We ran r2SCAN on an In atom (bonded to 6 O; 2.98 Å from the defect) at an O vacancy holding two H (charge +2; as one H on metal and a hydroxyl; the missing O was bonded to 1 In, 1 Ga and 1 Zn; nearest metals Zn at 1.9 Å, Ga at 2.0 Å, In at 2.5 Å, Ga at 2.7 Å and Ga at 3.1 Å) in amorphous form of InGaZnO4 (remark: not checked against measurements; a learned potential made the glass; without the cell's charged background, about 0.2 eV higher per unit of positive charge; with the core hole its sign may differ) and found that its In 1s BE shift (initial state only) vs. mean In BE of the defect-free film is -0.09 eV and its defect-induced initial-state shift in the In 1s binding energy of the same atom is 0.03 eV.

We ran r2SCAN on an In atom (bonded to 5 O; 3.14 Å from the defect) at an O vacancy holding one H (charge +1; as H on metal; the missing O was bonded to 2 In and 2 Zn; nearest metals Zn at 1.8 Å, In at 2.1 Å, In at 2.3 Å, Zn at 2.5 Å and In at 3.1 Å) in amorphous oxide with a metal composition of In:Ga:Zn = 1:1:2 (remark: not checked against measurements; a learned potential made the glass; without the cell's charged background, about 0.2 eV higher per unit of positive charge; with the core hole its sign may differ) and found that its In 1s BE shift (initial state only) vs. mean In BE of the defect-free film is -0.21 eV and its defect-induced initial-state shift in the In 1s binding energy of the same atom is -0.20 eV.

When an In atom (bonded to 5 O; 3.41 Å from the defect) at interstitial H (charge +1; as a hydroxyl; nearest metals In at 2.6 Å, In at 2.7 Å, In at 2.8 Å, In at 2.9 Å and In at 3.1 Å) in amorphous form of In2O3 is calculated with r2SCAN (remark: not checked against measurements; a learned potential made the glass; without the cell's charged background, about 0.2 eV higher per unit of positive charge; with the core hole its sign may differ), the In 1s BE shift (initial state only) vs. mean In BE of the defect-free film is 0.39 eV and the defect-induced initial-state shift in the In 1s binding energy of the same atom is 0.08 eV.

When an In atom (bonded to 4 O; 3.52 Å from the defect) at an O vacancy (charge 0; the missing O was bonded to 1 In, 1 Ga and 1 Zn; nearest metals Ga at 1.4 Å, In at 1.8 Å, Zn at 2.5 Å, In at 3.5 Å and In at 3.5 Å) in amorphous oxide with a metal composition of In:Ga:Zn = 1:1:4 is calculated with r2SCAN (remark: not checked against measurements; a learned potential made the glass; with the core hole its sign may differ), the In 1s BE shift (initial state only) vs. mean In BE of the defect-free film is 0.21 eV and the defect-induced initial-state shift in the In 1s binding energy of the same atom is -0.12 eV.

When an In atom (neighbours O at 2.08, 2.12, 2.18, 2.30, 2.31 and 2.36 Å; nearest metal Ga at 3.01 Å; 2.6 Å from the defect) at interstitial H (charge +1; as a hydroxyl; nearest metals In at 2.6 Å, In at 2.8 Å, Ga at 2.8 Å, In at 2.9 Å and Ga at 3.1 Å) in amorphous In-Ga-Zn oxide (In:Ga:Zn = 2:1:1) is calculated with r2SCAN (remark: not checked against measurements; a learned potential made the glass; without the cell's charged background, about 0.2 eV higher per unit of positive charge; with the core hole its sign may differ), the In 1s BE shift (initial state only) vs. mean In BE of the defect-free film is 0.64 eV and the defect-induced initial-state shift in the In 1s binding energy of the same atom is 0.45 eV.

We ran r2SCAN on an In atom (bonded to 6 O; to 5 O without the defect; 2.66 Å from the defect) at interstitial H (charge -1; as a hydroxyl; nearest metals Zn at 2.2 Å, In at 2.4 Å, In at 2.6 Å, In at 2.7 Å and Ga at 3.0 Å) in amorphous In-Ga-Zn oxide (In:Ga:Zn = 3:1:2) (remark: not checked against measurements; a learned potential made the glass; metals trap two of the electrons, and in HSE06 such forms are almost never as stable as charge +1; without the cell's charged background, about 0.2 eV higher per unit of positive charge; with the core hole its sign may differ) and found that its In 1s BE shift (initial state only) vs. mean In BE of the defect-free film is -0.23 eV and its defect-induced initial-state shift in the In 1s binding energy of the same atom is -0.38 eV.

When an In atom (neighbours O at 2.04, 2.12, 2.23, 2.25 and 2.46 Å; H at 1.96 Å; nearest metal Ga at 3.00 Å; 1.96 Å from the defect) at interstitial H (charge -1; as H on metal; nearest metals In at 2.0 Å, In at 2.0 Å, In at 2.8 Å, In at 2.9 Å and In at 3.0 Å) in amorphous oxide with a metal composition of In:Ga:Zn = 3:1:1 is calculated with r2SCAN (remark: not checked against measurements; a learned potential made the glass; usually not the lowest form at this charge; includes a lasting rearrangement of the glass; without the cell's charged background, about 0.2 eV higher per unit of positive charge; with the core hole its sign may differ), the In 1s BE shift (initial state only) vs. mean In BE of the defect-free film is -0.09 eV and the defect-induced initial-state shift in the In 1s binding energy of the same atom is -0.04 eV.

When an In atom (bonded to 6 O; 3.96 Å from the defect) at an O vacancy (charge +2; the missing O was bonded to 1 In and 2 Ga; nearest metals Ga at 2.1 Å, In at 2.4 Å, Ga at 2.6 Å, In at 3.3 Å and In at 3.3 Å) in amorphous indium gallium oxide with an atomic In:Ga ratio of 2:1 is calculated with r2SCAN (remark: not checked against measurements; a learned potential made the glass; without the cell's charged background, about 0.2 eV higher per unit of positive charge; with the core hole its sign may differ), the In 1s BE shift (initial state only) vs. mean In BE of the defect-free film is -0.41 eV and the defect-induced initial-state shift in the In 1s binding energy of the same atom is 0.03 eV.

When an In atom (bonded to 6 O; 3.07 Å from the defect) at interstitial H (charge +1; as a hydroxyl; nearest metals In at 2.6 Å, In at 2.6 Å, In at 3.0 Å, In at 3.1 Å and In at 3.2 Å) in amorphous oxide with a metal composition of In:Ga:Zn = 10:1:1 is calculated with r2SCAN (remark: not checked against measurements; a learned potential made the glass; includes a lasting rearrangement of the glass; without the cell's charged background, about 0.2 eV higher per unit of positive charge; with the core hole its sign may differ), the In 1s BE shift (initial state only) vs. mean In BE of the defect-free film is 0.05 eV and the defect-induced initial-state shift in the In 1s binding energy of the same atom is -0.23 eV.

We ran r2SCAN on an In atom (bonded to 5 O; to 6 O without the defect; 3.83 Å from the defect) at interstitial H (charge -1; as H on metal; nearest metals In at 1.9 Å, In at 2.0 Å, Ga at 2.8 Å, Ga at 3.2 Å and In at 3.4 Å) in amorphous indium gallium oxide with an atomic In:Ga ratio of 3:1 (remark: not checked against measurements; a learned potential made the glass; usually not the lowest form at this charge; without the cell's charged background, about 0.2 eV higher per unit of positive charge; with the core hole its sign may differ) and found that its In 1s BE shift (initial state only) vs. mean In BE of the defect-free film is 0.20 eV and its defect-induced initial-state shift in the In 1s binding energy of the same atom is -0.02 eV.

When an In atom (bonded to 5 O; 2.50 Å from the defect) at interstitial H (charge +1; as a hydroxyl; nearest metals In at 2.5 Å, In at 2.6 Å, In at 2.8 Å, Ga at 3.1 Å and In at 3.1 Å) in amorphous oxide with a metal composition of In:Ga:Zn = 4:1:1 is calculated with r2SCAN (remark: not checked against measurements; a learned potential made the glass; without the cell's charged background, about 0.2 eV higher per unit of positive charge; with the core hole its sign may differ), the In 1s BE shift (initial state only) vs. mean In BE of the defect-free film is 0.11 eV and the defect-induced initial-state shift in the In 1s binding energy of the same atom is 0.41 eV.

We ran r2SCAN on an In atom (bonded to 4 O; 2.20 Å from the defect) at an O vacancy (charge +2; the missing O was bonded to 2 In and 2 Zn; nearest metals In at 2.2 Å, Zn at 2.2 Å, Zn at 2.2 Å, In at 2.3 Å and Zn at 3.6 Å) in amorphous oxide with a metal composition of In:Ga:Zn = 5:1:6 (remark: not checked against measurements; a learned potential made the glass; includes a lasting rearrangement of the glass; without the cell's charged background, about 0.2 eV higher per unit of positive charge; with the core hole its sign may differ) and found that its In 1s BE shift (initial state only) vs. mean In BE of the defect-free film is 0.19 eV and its defect-induced initial-state shift in the In 1s binding energy of the same atom is 0.11 eV.

When an In atom (with a share of the trapped electrons; neighbours O at 2.10, 2.10, 2.37 and 2.57 Å; nearest metal In at 2.84 Å; 3.3 Å from the defect) at interstitial H (charge -1; as a hydroxyl; nearest metals Ga at 2.6 Å, Ga at 2.6 Å, In at 2.8 Å, Ga at 3.1 Å and Ga at 3.1 Å) in amorphous indium gallium oxide with an atomic In:Ga ratio of 1:5 is calculated with r2SCAN (remark: not checked against measurements; a learned potential made the glass; metals trap two of the electrons, and in HSE06 such forms are almost never as stable as charge +1; without the cell's charged background, about 0.2 eV higher per unit of positive charge; with the core hole its sign may differ), the In 1s BE shift (initial state only) vs. mean In BE of the defect-free film is 0.09 eV and the defect-induced initial-state shift in the In 1s binding energy of the same atom is 0.09 eV.